Computed values

1. reaction 1/2 [RhCl3]2(g) + 1/2 B2H6(g) → Rh(s) + BCl3(g) + 3/2 H2(g): rev-vdW-DF2 (remark: this method missed its lab check, putting depositions too far uphill) electronic reaction energy ΔE_r -3.09 eV, reaction free energy ΔG(T = 200 °C, p_i = 1 bar for each gas) -4.02 eV, reaction free energy ΔG(T = 300 °C, p_i = 1 bar for each gas) -4.17 eV, reaction free energy ΔG(T = 400 °C, p_i = 1 bar for each gas) -4.33 eV
2. gaseous PtBr2: ωB97M(2)//PBE0-D3(BJ) (remark: spin-orbit coupling is treated only roughly) spin-state splitting E_BS-singlet − E_triplet 23.6 kJ mol⁻¹
3. B-Ta2O5 (space group C2/c), interstitial Ag, with the pure elements as reservoirs: rev-vdW-DF2 with HSE06 band edges (remark: a lower state may be missing; not checked against measurements) formation energy (E_F = E_g/2) 1.70 eV, preferred defect charge q with the electron chemical potential at mid-gap 1 e
4. cyclo[C(CH3)CH2CH2CH2CH]* → cyclo[C(CH3)CH2CH2CHCH]* + H* on the Sc/Si-terminated ScSi(010) surface (axes c < a < b): r2SCAN+rVV10//rev-vdW-DF2 (remark: not checked against measurements; the program warned about an electronic state) reaction energy at infinite separation of the adsorbed species -0.22 eV
5. amorphous InGaZnO4 (cooled at 270 K/ps), Zn atom (bonded to 4 O; 3.63 Å from the defect) at an O vacancy holding one H (charge -1; as H on metal; the missing O was bonded to 1 In, 1 Ga and 2 Zn; nearest metals Ga at 1.9 Å, In at 2.2 Å, Zn at 2.2 Å, Zn at 2.7 Å and Zn at 3.6 Å): r2SCAN meta-GGA (remark: not checked against measurements; a learned potential made the glass; it may ionize in a larger cell; metals trap two of the electrons, and in HSE06 such forms are almost never as stable as charge +1; without the cell's charged background, about 0.2 eV higher per unit of positive charge; with the core hole its sign may differ) initial-state chemical shift of the Zn 1s binding energy from its mean in the defect-free film -0.63 eV, initial-state Zn 1s core-level binding energy shift relative to the same atom in the defect-free structure -0.30 eV
6. ferroelectric o-phase (Pca21) Hf0.5Zr0.5O2 (001) layer between two grounded Mo (110) contacts, 8 cation planes thick, ordered alloy, bcc Mo strained to fit the film, abrupt single-domain model, polarization counted from cubic fluorite, with 1/2 H added for each outermost cation at its top interface, polarized away from the top interface, planes counted from the interface that the polarization points away from: r2SCAN+rVV10 (remark: not checked against measurements) DOS(E_F) of cation plane 7 0.0084 per eV per cation, DOS(E_F) of cation plane 8 0.16 per eV per cation
7. clean AlN(000-1) surface with aluminum adatoms in a (2×2) arrangement, reaction H2O(g) → OH* + H* (dissociative adsorption; OH goes to the Al adatom and H to the N rest atom) at an adatom and the nearest rest atom (bare Al and bare N), A = 1.00 nm² per surface cell: rev-vdW-DF2//r2SCAN+rVV10 (remark: r2SCAN+rVV10 missed its lab check on barriers) energy barrier measured from the adsorbed state -0.03 eV, ΔE‡ measured from the infinitely separated reactants -1.34 eV, E_a,rev 2.19 eV, ΔE‡_overall, largest rise from any state to a subsequent one 0.00 eV
8. W-site In in free-standing 2H-WS2 single layer: rev-vdW-DF2 (remark: such values missed their lab check) charge-state transition level (2-/-) referenced to the VBM 1.99 eV, charge-state transition level (2-/-) under the CBM -0.12 eV, ε(-1/-2) vs. vacuum -3.94 eV
9. oxygen interstitial (O_i) in a-In-Ga-Zn-O with In:Ga:Zn = 1:1:2, charge -2, as an oxide ion, with O bonded to Ga at 1.90 Å, Zn at 1.95 Å, Zn at 2.01 Å, In at 2.26 Å: r2SCAN meta-GGA (remark: a learned potential made the glass) highest harmonic frequency from a partial Hessian of the defect atoms only 558 cm-1, net Bader charge of that oxygen atom -1.28 e
10. BPSG dielectric containing three boron and two phosphorus atoms per 14 silicon atoms (represented by Si28B6P4O75), one CO2 molecule: transition-state theory on PBE0-D3(BJ) on r2SCAN+rVV10 geometries (remark: not checked against measurements; the glass is a bond-switching model; uncertain by an order of magnitude or more; a real film may be far more permeable) log10 of the permeability coefficient in mol/(m·s·Pa) at infinite dilution and 200 °C, median over 5 simulation cells -26.8, log10 of the permeability coefficient in mol/(m·s·Pa) at infinite dilution and 400 °C, median over 5 simulation cells -23.5, log10 of the permeability coefficient in mol/(m·s·Pa) at infinite dilution and 900 °C, median over 5 simulation cells -20.0
11. otherwise adsorbate-free GaP(001) in the 2×4 mixed-dimer structure, reaction PH3(g) + CH3* → PH2* + CH4(g) (exchange with a surface group; the molecule's H atom bonds to the surface group's C atom, and the rest of the molecule stays on the surface) at a surface Ga atom, H on an adjacent P, 2.36 nm² surface cell: transition-state theory on r2SCAN+rVV10 (remark: not checked against measurements) log10 of the number of barrier crossings per second per free site from the gas at 1 Torr, 400 °C -6.8, log10 of the number of barrier crossings per second per free site from the gas at 1 Torr, 550 °C -5.1, log10 of the number of barrier crossings per second per free site from the gas at 1 Torr, 700 °C -4.0, log10 of the rate constant in s⁻¹ from the adsorbed state at 400 °C -1.5, log10 of the rate constant in s⁻¹ from the adsorbed state at 550 °C 0.9, log10 of the rate constant in s⁻¹ from the adsorbed state at 700 °C 2.5
12. polar orthorhombic hafnium dioxide (space group No. 29), V_Hf, ground-state structure at each charge state q: DD-r2SCAN (remark: a doubtful state; not checked against measurements) charge-state transition level (4-/2-) referenced to the VBM 2.33 eV, pressure coefficient of the (-2/-4) transition level relative to the valence band maximum 17 meV/GPa, pressure coefficient of the depth of the (-2/-4) charge transition level below the conduction band edge -5 meV/GPa
13. gas-phase reaction Mn(iPr-fmd)2 → Mn(iPr-fmd) + iPr-fmd, iPr-fmd: N,N'-diisopropylformamidinato: r2SCAN-D4//PBE0-D3(BJ) (remark: not checked against measurements) bond dissociation enthalpy, ΔH_298 371.5 kJ mol⁻¹
14. c-elemental silicon, (N_i–Ge_Si) defect complex, charge -1, C1 symmetry, local vibrational mode: the 2nd highest of 2: RPBE at r2SCAN's lattice vibrational wavenumber in the harmonic approximation using a cell with 64 sites and a single k point 664 cm-1
15. W(110) with 5.3 Cl per nm² on its terrace, etch step *WCl3 + *Cl → WCl4(g) (the W is an adatom, and takes Cl from the terrace), 1.13 nm² cell: RPBE//r2SCAN+rVV10 (remark: not checked against measurements) energy of reaction to the adsorbed products, desorption energy not included 0.53 eV
16. Cl2 adsorbate on a free graphene layer, non-dissociative adsorption, θ = 0.77 nm⁻²: r2SCAN+rVV10 net Bader charge of the adsorbate -0.05 e, Φ(with adsorbate) − Φ(without adsorbate) 0.28 eV
17. non-crystalline In–Ga–Zn oxide with [In]:[Ga]:[Zn] = 2:1:2, O atom (bonded to 3 In and 1 Zn; 2.84 Å from the defect) at interstitial H (charge -1; as H on metal; nearest metals In at 1.8 Å, In at 2.0 Å, In at 3.0 Å, Ga at 3.0 Å and Zn at 3.2 Å): LAK on r2SCAN geometries (remark: such values missed their lab check; a learned potential made the glass; usually not the lowest form at this charge) ¹⁷O quadrupolar coupling constant C_Q 2.33 MHz
18. hydrolytic Ta–N bond cleavage with H3O⁺ in acidic aqueous solution (oxidised tantalum nitride surface modelled as a TaO(OH)2-NHTaO(OH)2 cluster), 3 more waters included explicitly, 1 mol dm⁻³ etchant, proceeds by hydrolysis: ωB97M-V/SMD//B3LYP-D4 (remark: this method missed its lab check; the change with temperature is unreliable; the metal has fewer neighbors than in many solids, so may react far more easily than its film; the metal may hold too few waters; ωB97M-V's barriers on metals are below measured ones; forms with a further bridge, which can be much lower, were left out) activation free energy at 80 °C (largest rise from the reactants or any earlier minimum) 42.0 kJ mol⁻¹, log10 of the per-bond transition state theory rate in s⁻¹ at 80 °C in 1 M etchant 6.7, activation free energy at 160 °C (largest rise from the reactants or any earlier minimum) 42.1 kJ mol⁻¹, log10 of the per-bond transition state theory rate in s⁻¹ at 160 °C in 1 M etchant 7.9
19. bare rutile-phase TiO2(110) slab, etch step *TiBr + HBr(g) → *TiBr-Br + H (on 1 O) (HBr splitting its H-Br bond; once the site has reacted with 1 HBr), surface area of 1.15 nm² per cell: ωB97M-V//r2SCAN+rVV10 (remark: not checked against measurements; other bonds change too; sensitive to the slab's thickness; the product isn't quite the equation's) E(product) − E(separated reactants) -0.49 eV
20. Si-alloyed polar Pca2₁ ZrO2 with Si on 6.25% of cation sites, on a (001) polar-phase template at +1% epitaxial strain, in its own energetically favored orientation, one Zr30Si2O64 quasirandom configuration: r2SCAN meta-GGA (remark: not checked against measurements; the best-oriented polar phase is strongly distorted) min(a_pc, b_pc, c_pc) 5.039 angstrom, intermediate pseudocubic lattice constant 5.110 angstrom, longest pseudocubic lattice parameter 5.382 angstrom
21. surface-hydroxylated α-Al2O3(0001) with bridge-bonded OH at an areal density of 15.3 nm⁻², band of the bend of OH bonded to two Al (the 4th highest in wavenumber of 4 such; one mode per cell) at the reacting site after the step O-H* + MoOCl4 → O-MoOCl3* + HCl, in-plane cell area of 1.4 nm²: r2SCAN+rVV10 (remark: the product may have lower forms; less sure, as it couples to atoms that were held) contribution of the assigned motion to the band 77 %
22. Mo(NMe2)4 adsorbed on Ru(0001), with a full layer of H in fcc hollows, non-dissociative adsorption, θ = 0.99 nm⁻²: r2SCAN+rVV10 (remark: at best metastable, as a reacted form is lower in r2SCAN+rVV10) net Bader charge of the adsorbate 0.47 e, Φ(with adsorbate) − Φ(without adsorbate) -2.49 eV, size of the Hirshfeld-partitioned spin moment on the adsorbed species 0.60 Bohr magnetons
23. gaseous CuF2, name: copper difluoride: B2GP-PLYP-D3(BJ)//ωB97X-D3(BJ) (remark: not checked against measurements) vertical EA 3.83 eV, electron affinity (adiabatic) 3.90 eV, vertical detachment energy of the anion 4.11 eV
24. surface reaction CNH2(a) → NH2(a) + C(a) over Al-terminated CuAl2(001) (θ phase): harmonic transition-state theory on r2SCAN+rVV10//rev-vdW-DF2 (remark: the same calculation in rev-vdW-DF2 missed its lab check on barriers) log10 of the rate constant of the forward reaction in s⁻¹ at 200 °C 4.9, log10 of the rate constant of the forward reaction in s⁻¹ at 300 °C 6.4, log10 of the rate constant of the forward reaction in s⁻¹ at 400 °C 7.5, log10 of the site-normalized backward rate constant in s⁻¹ at unit coverages, 300 °C -4.3